orthorhombic Au-Zn-Cu compound Au9Zn2Cu in Cmmm | BLYP | DOS near EF (about ±0.4 eV) 0.280 states/eV per atom
trigonal Zr3HfSTe7 in P3m1, at 3 GPa | r2SCAN+rVV10 | DOS near EF (about ±0.4 eV) 0.283 states/eV per atom
La2PdAuAg4 in P1, P1 order with 67% unlike pairs | hybrid DFT (HSE06) | DOS near EF (about ±0.4 eV) 0.311 states/eV per atom
CaCrCoC2 in I-4m2, spins up-up-down | hybrid DFT (HSE06) | DOS near EF (about ±0.4 eV) 0.165 states/eV per atom | spin polarization ratio near the Fermi energy 2.89 %
rhombohedral Mg-Y-Ni compound MgY2Ni9 in R3m, -0.75% biaxial strain in the (10-10) plane | DFT (PBEsol) | DOS near EF (about ±0.4 eV) 1.010 states/eV per atom | spin polarization ratio near the Fermi energy -14.96 % | max. atomic spin moment ms 0.217 Bohr magnetons | strain energy 1.171 meV atom⁻¹ | mean in-plane stress (negative in compression) -1.944 GPa
monoclinic barium niobium oxide (Ba2Nb3O8) in C2/m, on the lattice of Ba2Ir3O8 | DFT (r2SCAN) | DOS near EF (about ±0.4 eV) 0.372 states/eV per atom
tetragonal CrGeAl2 in I4/mmm, at 20 GPa | BEEF-vdW | DOS near EF (about ±0.4 eV) 0.568 states/eV per atom | max. atomic spin moment ms 1.529 Bohr magnetons
monoclinic iron nickel germanide (Fe5Ni6Ge) in C2/m | hybrid DFT (HSE06) | DOS near EF (about ±0.4 eV) 0.276 states/eV per atom | spin polarization ratio near the Fermi energy -22.57 % | max. atomic spin moment ms 3.368 Bohr magnetons
tetragonal tantalum tungsten silicide (TaWSi4) in P4/nmm | v2-sregTM | DOS near EF (about ±0.4 eV) 0.209 states/eV per atom
Ni2In-type SnMn2 in P63/mmc, no spin | DFT (r2SCAN) | DOS near EF (about ±0.4 eV) 2.144 states/eV per atom | total energy relative to the ferromagnetically initialized calculation 1353 meV per Mn atom
cubic MnKC3N3 in Fm-3m | DFT (PBEsol) | DOS near EF (about ±0.4 eV) 0.233 states/eV per atom | spin polarization ratio near the Fermi energy -90.53 % | max. atomic spin moment ms 1.439 Bohr magnetons
monoclinic chromium molybdenum nitride (CrMoN2) in Cm | DFT (PBEsol) | DOS near EF (about ±0.4 eV) 0.480 states/eV per atom | max. atomic spin moment ms 2.158 Bohr magnetons
monoclinic Ti-Fe-Co compound Ti7Fe4Co2 in C2/m | DFT (r2SCAN) (remark: doubtful) | DOS near EF (about ±0.4 eV) 0.909 states/eV per atom | spin polarization ratio near the Fermi energy 1.17 % | max. atomic spin moment ms 2.345 Bohr magnetons
trigonal Ti2ScPbBa2O9 in P-3m1 | DFT (r2SCAN) | DOS near EF (about ±0.4 eV) 0.553 states/eV per atom
orthorhombic Zr-Mo compound Zr3Mo13 in Amm2 | DFT (PBEsol) | DOS near EF (about ±0.4 eV) 0.660 states/eV per atom
monoclinic hafnium tantalum platinum sulfide (HfTa2Pt2S10) in C2/m, at 3 GPa | rev-vdW-DF2 | DOS near EF (about ±0.4 eV) 0.289 states/eV per atom